Relaxed structures from a DFT study of Si on Ge's site at the perfect screw dislocation in Ge (Fd-3m)

They can include metastable forms and reference structures, such as a clean host or a free molecule. Learned potentials proposed many of the starting structures, and made any amorphous part.

The defect in the dipole's cell (Ge575Si), relaxed in r2SCAN:
576
Lattice="21.2816 -19.7002 2.0054 20.7081 19.7002 -2.014 0 0 16.0607" pbc="T T T"
Ge 30.173 10.25 -1.003
Ge 27.838 9.477 -0.773
Ge 13.868 6.905 -0.659
Ge 13.872 9.364 -0.724
Ge 25.525 6.186 -0.556
Ge 16.189 10.207 -0.582
Ge 23.176 10.284 -0.565
Ge 25.488 13.589 -0.606
Ge 18.555 6.139 -0.487
Ge 20.869 6.983 -0.477
Ge 20.858 9.443 -0.521
Ge 16.188 12.668 -0.548
Ge 23.167 12.746 -0.513
Ge 18.503 13.508 -0.471
Ge 18.588 3.682 -0.341
Ge 18.477 15.967 -0.334
Ge 20.783 16.822 -0.312
Ge 20.718 19.278 -0.055
Ge 14.191 -0.474 0.049
Ge 16.449 0.381 -0.032
Ge 40.812 0.404 0.004
Ge 5.839 0.471 0.085
Ge 30.062 0.549 0.292
Ge 25.751 -3.665 0.41
Ge 14.116 -2.938 0.373
Ge 5.715 2.92 0.374
Ge 36.073 3.625 0.4
Ge 33.758 2.758 0.525
Ge 28.065 -2.81 0.559
Ge 8.048 3.671 0.629
Ge 11.826 -6.296 0.747
Ge 11.837 -3.876 0.668
Ge 8.047 6.15 0.733
Ge 30.461 -6.968 0.871
Ge 31.347 6.965 0.879
Ge 10.36 9.422 1.01
Ge 31.357 9.428 0.952
Ge 9.473 -6.989 1.084
Ge 10.361 6.954 1.091
Ge 32.776 -6.166 1.23
Ge 28.993 6.27 1.216
Ge 12.697 10.195 1.237
Ge 32.774 -3.687 1.334
Ge 28.978 3.848 1.297
Ge 26.678 10.287 1.287
Ge 26.675 12.756 1.348
Ge 7.064 -2.776 1.44
Ge 12.754 2.8 1.405
Ge 15.051 6.109 1.399
Ge 17.363 9.403 1.443
Ge 24.351 9.469 1.424
Ge 15.013 13.485 1.447
Ge 22.042 6.167 1.539
Ge 17.372 6.944 1.493
Ge 24.358 7.009 1.459
Ge 19.68 10.244 1.486
Ge 19.669 12.703 1.531
Ge 21.983 13.545 1.52
Ge 4.75 -3.642 1.564
Ge 35.107 -2.937 1.589
Ge 26.707 2.877 1.594
Ge 15.072 3.647 1.551
Ge 10.755 -0.567 1.674
Ge 19.762 2.858 1.702
Ge 22.068 3.707 1.678
Ge 21.95 16.003 1.665
Ge 34.982 -0.488 1.879
Si 26.643 0.456 1.906
Ge 17.543 -0.453 2.036
Ge 24.422 -0.38 1.992
Ge 2.292 0.438 1.989
Ge 12.972 0.371 1.964
Ge 19.844 0.404 1.982
Ge 37.301 0.375 1.986
Ge 6.974 -0.341 2.116
Ge 20.04 -16.84 2.275
Ge 22.346 -15.985 2.297
Ge 22.241 -3.691 2.302
Ge 17.595 -2.91 2.278
Ge 24.548 -2.833 2.345
Ge 22.321 -13.526 2.433
Ge 19.958 -6.997 2.439
Ge 22.273 -6.151 2.449
Ge 15.288 -3.755 2.383
Ge 37.256 2.824 2.356
Ge 4.545 3.74 2.388
Ge 17.657 -12.764 2.476
Ge 24.636 -12.685 2.51
Ge 17.649 -10.302 2.528
Ge 24.634 -10.224 2.544
Ge 19.967 -9.458 2.484
Ge 15.301 -6.213 2.523
Ge 15.336 -13.607 2.569
Ge 26.955 -6.922 2.62
Ge 10.626 -2.893 2.614
Ge 12.984 -9.499 2.736
Ge 26.951 -9.38 2.685
Ge 12.988 -7.048 2.741
Ge 29.308 -3.651 2.691
Ge 32.546 3.64 2.662
Ge 29.293 -6.125 2.815
Ge 9.201 3.007 2.764
Ge 32.545 6.109 2.805
Ge 30.089 0.595 2.927
Ge 9.104 0.597 3.048
Ge 30.175 10.264 3.018
Ge 33.981 -7.051 3.235
Ge 8.299 -6.131 3.163
Ge 30.196 3.003 3.216
Ge 11.55 6.116 3.17
Ge 8.316 -3.656 3.283
Ge 11.553 3.644 3.315
Ge 27.845 7.015 3.288
Ge 13.864 9.401 3.299
Ge 27.845 9.476 3.273
Ge 31.618 -2.89 3.362
Ge 13.873 6.934 3.364
Ge 16.19 10.216 3.434
Ge 23.173 10.276 3.447
Ge 25.484 13.576 3.396
Ge 18.547 6.131 3.525
Ge 25.525 6.191 3.46
Ge 20.863 6.976 3.534
Ge 20.855 9.435 3.49
Ge 16.181 12.674 3.467
Ge 23.166 12.736 3.498
Ge 18.496 13.517 3.546
Ge 36.282 -3.757 3.593
Ge 3.545 -2.838 3.633
Ge 16.264 2.819 3.618
Ge 25.542 3.731 3.589
Ge 38.589 -2.912 3.696
Ge 23.236 2.892 3.71
Ge 18.577 3.671 3.669
Ge 18.47 15.977 3.686
Ge 20.777 16.826 3.709
Ge 27.94 -0.331 3.829
Ge 38.535 -0.454 3.937
Ge 3.38 -0.394 3.986
Ge 21.013 -0.421 4.017
Ge 16.311 0.372 3.989
Ge 23.299 0.438 3.983
Ge 33.96 0.371 4.014
Ge 40.836 0.402 3.99
Ge 20.694 19.28 3.989
Ge 13.991 -0.489 4.099
Ge 5.638 0.459 4.067
Ge 23.522 -16.808 4.276
Ge 18.862 -16.028 4.318
Ge 18.765 -3.731 4.302
Ge 21.071 -2.876 4.278
Ge 31.742 -0.566 4.304
Ge 18.79 -6.189 4.44
Ge 25.74 -3.64 4.419
Ge 14.113 -2.938 4.388
Ge 5.713 2.922 4.391
Ge 36.067 3.644 4.429
Ge 18.833 -13.567 4.462
Ge 25.808 -13.502 4.521
Ge 21.15 -12.72 4.452
Ge 21.141 -10.259 4.494
Ge 23.46 -9.416 4.536
Ge 16.476 -7.029 4.518
Ge 23.453 -6.953 4.483
Ge 28.051 -2.767 4.528
Ge 14.165 -12.788 4.626
Ge 16.48 -9.489 4.552
Ge 25.773 -6.108 4.58
Ge 11.78 -3.688 4.644
Ge 33.747 2.8 4.573
Ge 28.129 -12.687 4.695
Ge 14.164 -10.332 4.693
Ge 28.13 -10.229 4.709
Ge 11.781 -6.168 4.749
Ge 7.992 3.86 4.685
Ge 8.002 6.28 4.763
Ge 30.466 -6.984 4.892
Ge 31.357 6.95 4.883
Ge 30.458 -9.445 4.965
Ge 10.365 9.431 5.027
Ge 31.356 9.417 4.961
Ge 9.467 -6.969 5.111
Ge 10.357 6.969 5.1
Ge 32.821 -6.295 5.229
Ge 29.042 6.149 5.245
Ge 32.83 -3.875 5.307
Ge 29.043 3.669 5.349
Ge 12.693 10.213 5.283
Ge 26.66 10.313 5.3
Ge 7.075 -2.817 5.42
Ge 15.051 6.092 5.412
Ge 24.346 9.467 5.439
Ge 26.658 12.769 5.367
Ge 12.765 2.761 5.452
Ge 17.371 6.938 5.509
Ge 24.35 7.006 5.472
Ge 17.363 9.4 5.456
Ge 19.683 10.242 5.499
Ge 19.674 12.703 5.541
Ge 15.015 13.486 5.472
Ge 21.991 13.549 5.531
Ge 4.756 -3.663 5.564
Ge 35.109 -2.939 5.602
Ge 26.71 2.92 5.607
Ge 15.081 3.625 5.57
Ge 22.034 6.171 5.552
Ge 9.073 0.551 5.69
Ge 19.754 2.859 5.713
Ge 22.059 3.714 5.69
Ge 21.961 16.01 5.675
Ge 35.183 -0.476 5.926
Ge 26.831 0.471 5.885
Ge 17.54 -0.456 5.999
Ge 6.857 -0.389 5.98
Ge 24.513 -0.388 6.002
Ge 19.825 0.404 5.966
Ge 37.442 0.376 6.007
Ge 12.855 0.326 6.128
Ge 2.288 0.436 6.057
Ge 20.047 -16.844 6.284
Ge 22.353 -15.994 6.308
Ge 22.247 -3.688 6.322
Ge 17.588 -2.91 6.283
Ge 22.327 -13.534 6.446
Ge 15.283 -3.76 6.401
Ge 24.559 -2.835 6.372
Ge 37.278 2.82 6.361
Ge 4.541 3.74 6.401
Ge 17.658 -12.755 6.495
Ge 24.642 -12.691 6.525
Ge 17.651 -10.295 6.546
Ge 19.969 -9.453 6.502
Ge 19.96 -6.994 6.458
Ge 15.301 -6.218 6.53
Ge 22.277 -6.148 6.467
Ge 15.339 -13.595 6.597
Ge 24.633 -10.232 6.558
Ge 26.95 -6.949 6.627
Ge 9.203 2.875 6.631
Ge 12.979 -9.497 6.719
Ge 26.959 -9.416 6.693
Ge 12.979 -7.037 6.705
Ge 29.267 -3.653 6.671
Ge 32.508 3.638 6.711
Ge 29.272 -6.126 6.818
Ge 10.627 -3.021 6.778
Ge 32.524 6.113 6.83
Ge 31.718 -0.613 6.946
Ge 30.173 10.251 7.027
Ge 10.727 -0.612 7.063
Ge 8.279 -6.127 7.189
Ge 31.62 -3.023 7.229
Ge 11.529 6.111 7.178
Ge 33.975 -7.029 7.302
Ge 8.277 -3.658 7.332
Ge 11.513 3.637 7.299
Ge 27.835 7.028 7.252
Ge 13.872 9.364 7.307
Ge 27.839 9.479 7.257
Ge 30.198 2.876 7.38
Ge 13.868 6.905 7.372
Ge 16.189 10.207 7.448
Ge 25.488 13.589 7.424
Ge 18.555 6.139 7.543
Ge 25.523 6.194 7.47
Ge 20.858 9.443 7.509
Ge 23.177 10.284 7.464
Ge 16.187 12.668 7.482
Ge 23.168 12.746 7.516
Ge 36.278 -3.757 7.605
Ge 3.567 -2.841 7.638
Ge 16.283 2.827 7.644
Ge 25.536 3.737 7.611
Ge 20.87 6.983 7.553
Ge 18.503 13.508 7.56
Ge 38.583 -2.91 7.722
Ge 23.228 2.893 7.715
Ge 18.588 3.681 7.689
Ge 18.477 15.967 7.696
Ge 20.783 16.822 7.719
Ge 33.848 0.323 7.878
Ge 38.53 -0.456 8.005
Ge 3.52 -0.393 8.008
Ge 20.982 -0.421 8.009
Ge 27.851 -0.386 8.024
Ge 16.451 0.381 7.996
Ge 23.282 0.436 7.955
Ge 40.812 0.404 8.034
Ge 20.718 19.277 7.976
Ge 14.193 -0.473 8.079
Ge 5.838 0.471 8.115
Ge 23.515 -16.806 8.303
Ge 18.873 -16.022 8.329
Ge 18.756 -3.726 8.314
Ge 21.062 -2.875 8.289
Ge 30.068 0.551 8.32
Ge 25.751 -3.663 8.44
Ge 14.116 -2.937 8.404
Ge 5.715 2.92 8.404
Ge 36.074 3.624 8.43
Ge 18.841 -13.564 8.473
Ge 25.81 -13.501 8.545
Ge 21.155 -12.72 8.462
Ge 21.144 -10.262 8.507
Ge 23.461 -9.42 8.55
Ge 16.466 -7.03 8.535
Ge 23.452 -6.96 8.499
Ge 18.781 -6.186 8.454
Ge 14.149 -12.775 8.645
Ge 16.473 -9.489 8.569
Ge 25.772 -6.124 8.593
Ge 28.068 -2.814 8.585
Ge 33.759 2.758 8.554
Ge 14.146 -10.307 8.706
Ge 11.837 -3.876 8.698
Ge 8.048 3.671 8.66
Ge 28.123 -12.664 8.762
Ge 28.126 -10.21 8.755
Ge 11.827 -6.296 8.777
Ge 8.047 6.151 8.763
Ge 30.461 -6.966 8.899
Ge 31.351 6.97 8.909
Ge 30.462 -9.435 8.981
Ge 10.359 9.424 9.041
Ge 31.359 9.432 8.983
Ge 9.473 -6.988 9.114
Ge 10.361 6.956 9.121
Ge 28.997 6.278 9.246
Ge 32.776 -6.166 9.26
Ge 28.987 3.859 9.326
Ge 12.697 10.195 9.267
Ge 26.678 10.289 9.317
Ge 32.775 -3.686 9.363
Ge 12.755 2.8 9.435
Ge 15.052 6.109 9.429
Ge 26.675 12.757 9.379
Ge 7.065 -2.775 9.47
Ge 17.372 6.943 9.524
Ge 24.358 7.012 9.489
Ge 17.363 9.403 9.473
Ge 24.351 9.471 9.455
Ge 19.68 10.244 9.516
Ge 15.013 13.485 9.478
Ge 4.75 -3.642 9.594
Ge 35.108 -2.937 9.619
Ge 26.708 2.921 9.621
Ge 15.073 3.646 9.581
Ge 22.043 6.168 9.569
Ge 19.669 12.702 9.561
Ge 21.984 13.544 9.55
Ge 10.757 -0.567 9.704
Ge 19.762 2.858 9.733
Ge 22.068 3.708 9.709
Ge 21.95 16.002 9.695
Ge 34.984 -0.488 9.909
Ge 26.633 0.457 9.943
Ge 24.375 -0.398 10.024
Ge 2.292 0.438 10.019
Ge 12.974 0.371 9.994
Ge 19.843 0.404 10.012
Ge 37.302 0.375 10.016
Ge 17.542 -0.453 10.066
Ge 6.975 -0.341 10.146
Ge 20.04 -16.84 10.305
Ge 22.346 -15.985 10.328
Ge 22.236 -3.699 10.333
Ge 17.595 -2.91 10.308
Ge 15.288 -3.755 10.413
Ge 24.541 -2.844 10.377
Ge 37.256 2.824 10.386
Ge 4.545 3.741 10.418
Ge 22.321 -13.526 10.464
Ge 17.657 -12.766 10.507
Ge 24.636 -12.685 10.541
Ge 19.966 -9.461 10.514
Ge 19.955 -7.001 10.469
Ge 22.269 -6.157 10.479
Ge 15.336 -13.607 10.599
Ge 17.648 -10.304 10.559
Ge 24.634 -10.224 10.575
Ge 15.301 -6.212 10.553
Ge 10.626 -2.893 10.645
Ge 26.951 -9.379 10.716
Ge 26.955 -6.921 10.65
Ge 29.31 -3.651 10.722
Ge 32.547 3.64 10.692
Ge 12.985 -9.497 10.766
Ge 12.989 -7.046 10.772
Ge 29.293 -6.125 10.844
Ge 9.201 3.008 10.794
Ge 32.545 6.109 10.835
Ge 30.096 0.595 10.962
Ge 30.175 10.265 11.048
Ge 9.104 0.597 11.078
Ge 8.3 -6.13 11.194
Ge 30.196 3.004 11.246
Ge 11.55 6.116 11.201
Ge 33.981 -7.051 11.266
Ge 8.316 -3.655 11.314
Ge 11.554 3.645 11.345
Ge 27.845 7.018 11.319
Ge 13.865 9.401 11.329
Ge 27.845 9.479 11.304
Ge 31.62 -2.891 11.392
Ge 13.873 6.934 11.394
Ge 25.484 13.576 11.427
Ge 25.523 6.2 11.494
Ge 20.855 9.435 11.521
Ge 16.191 10.215 11.464
Ge 23.174 10.275 11.479
Ge 16.181 12.674 11.498
Ge 23.166 12.736 11.529
Ge 36.282 -3.757 11.623
Ge 16.265 2.819 11.649
Ge 25.541 3.743 11.623
Ge 18.548 6.131 11.556
Ge 20.864 6.976 11.565
Ge 18.496 13.517 11.577
Ge 38.589 -2.912 11.727
Ge 3.546 -2.838 11.663
Ge 23.236 2.893 11.739
Ge 18.577 3.671 11.7
Ge 18.47 15.977 11.716
Ge 20.777 16.826 11.739
Ge 27.968 -0.343 11.898
Ge 38.534 -0.454 11.968
Ge 3.38 -0.394 12.016
Ge 16.313 0.372 12.02
Ge 23.287 0.439 12.02
Ge 33.965 0.371 12.045
Ge 40.836 0.402 12.021
Ge 20.694 19.28 12.02
Ge 13.993 -0.489 12.13
Ge 21.005 -0.421 12.052
Ge 5.638 0.459 12.097
Ge 23.522 -16.808 12.307
Ge 18.862 -16.028 12.349
Ge 18.764 -3.731 12.333
Ge 21.07 -2.877 12.309
Ge 31.749 -0.567 12.334
Ge 14.114 -2.938 12.418
Ge 5.713 2.922 12.421
Ge 18.833 -13.567 12.492
Ge 21.15 -12.721 12.482
Ge 21.141 -10.26 12.524
Ge 16.475 -7.03 12.548
Ge 23.453 -6.955 12.513
Ge 18.79 -6.19 12.47
Ge 25.742 -3.641 12.451
Ge 36.067 3.645 12.46
Ge 25.808 -13.502 12.551
Ge 16.479 -9.489 12.583
Ge 23.46 -9.417 12.566
Ge 25.772 -6.109 12.61
Ge 28.058 -2.778 12.569
Ge 33.748 2.799 12.604
Ge 14.166 -12.788 12.656
Ge 28.129 -12.686 12.726
Ge 14.164 -10.332 12.723
Ge 28.129 -10.229 12.739
Ge 11.78 -3.688 12.675
Ge 7.992 3.86 12.716
Ge 11.782 -6.167 12.779
Ge 8.002 6.28 12.794
Ge 30.465 -6.981 12.924
Ge 31.357 6.95 12.913
Ge 30.457 -9.443 12.996
Ge 31.356 9.417 12.992
Ge 9.467 -6.968 13.141
Ge 10.357 6.97 13.13
Ge 10.364 9.431 13.057
Ge 32.821 -6.296 13.259
Ge 32.831 -3.876 13.337
Ge 29.042 6.148 13.275
Ge 12.693 10.213 13.313
Ge 26.66 10.313 13.331
Ge 29.043 3.669 13.38
Ge 15.051 6.092 13.442
Ge 26.658 12.769 13.398
Ge 7.075 -2.817 13.451
Ge 12.765 2.761 13.483
Ge 17.371 6.937 13.539
Ge 24.35 7.007 13.509
Ge 17.363 9.4 13.487
Ge 24.345 9.468 13.473
Ge 19.683 10.242 13.529
Ge 15.015 13.486 13.503
Ge 4.756 -3.663 13.595
Ge 35.11 -2.939 13.633
Ge 26.71 2.918 13.636
Ge 15.081 3.624 13.6
Ge 22.035 6.171 13.583
Ge 19.674 12.703 13.572
Ge 21.991 13.549 13.562
Ge 9.073 0.55 13.719
Ge 19.755 2.859 13.744
Ge 22.06 3.714 13.72
Ge 21.961 16.009 13.705
Ge 26.831 0.471 13.93
Ge 17.54 -0.456 14.034
Ge 35.183 -0.476 13.959
Ge 6.857 -0.389 14.01
Ge 24.512 -0.389 14.032
Ge 19.824 0.404 14.003
Ge 37.442 0.376 14.039
Ge 2.288 0.436 14.087
Ge 12.855 0.326 14.158
Ge 20.047 -16.844 14.315
Ge 22.353 -15.994 14.338
Ge 17.588 -2.91 14.314
Ge 15.283 -3.76 14.432
Ge 22.247 -3.689 14.352
Ge 24.559 -2.836 14.403
Ge 37.278 2.82 14.392
Ge 4.541 3.74 14.431
Ge 22.327 -13.534 14.477
Ge 17.658 -12.755 14.526
Ge 19.969 -9.453 14.533
Ge 19.96 -6.994 14.489
Ge 22.276 -6.149 14.497
Ge 15.339 -13.595 14.627
Ge 24.642 -12.691 14.556
Ge 17.651 -10.295 14.576
Ge 24.633 -10.232 14.589
Ge 15.301 -6.218 14.56
Ge 12.979 -9.497 14.75
Ge 26.959 -9.417 14.723
Ge 12.979 -7.037 14.736
Ge 26.949 -6.95 14.658
Ge 29.268 -3.654 14.709
Ge 9.203 2.874 14.661
Ge 32.506 3.637 14.742
Ge 10.628 -3.021 14.808
Ge 29.271 -6.127 14.854
Ge 32.523 6.112 14.861
Ge 31.714 -0.614 14.976
Ge 10.727 -0.612 15.093
Ge 8.278 -6.127 15.22
Ge 11.529 6.11 15.208
Ge 33.976 -7.029 15.333
Ge 31.622 -3.025 15.259
Ge 11.513 3.636 15.329
Ge 27.835 7.026 15.283
Ge 8.277 -3.658 15.363
Ge 30.196 2.873 15.411
Ge 36.278 -3.757 15.636
Ge 25.54 3.726 15.647
Ge 3.567 -2.842 15.668
Ge 16.283 2.827 15.675
Ge 23.229 2.891 15.744
Ge 38.583 -2.91 15.753
Ge 33.844 0.324 15.909
Ge 38.53 -0.456 16.036
Ge 3.52 -0.393 16.038
Ge 20.989 -0.42 16.044
Ge 23.292 0.436 15.991
Ge 27.832 -0.375 16.084
Ge 23.515 -16.806 16.333
Ge 18.757 -3.725 16.345
Ge 21.063 -2.874 16.32
Ge 18.873 -16.021 16.359
Ge 18.841 -13.564 16.504
Ge 21.154 -12.72 16.493
Ge 21.144 -10.262 16.538
Ge 23.451 -6.961 16.529
Ge 18.782 -6.185 16.484
Ge 25.81 -13.501 16.576
Ge 16.473 -9.489 16.6
Ge 23.46 -9.42 16.58
Ge 16.466 -7.029 16.565
Ge 25.771 -6.126 16.623
Ge 14.148 -12.776 16.676
Ge 14.146 -10.307 16.737
Ge 28.123 -12.665 16.793
Ge 28.126 -10.211 16.786
Ge 30.462 -9.436 17.012
